Computed values

- orthorhombic Na2HgBr2Cl2 [Cmmm, #65]: PET-OMAD-S+D3(BJ) (machine-learned potential) (remark: doubtful: the cell and its end members may not have kept one structure) energy of mixing from Na2HgBr4 and Na2HgCl4 in the Cmmm structure -20.00 meV/atom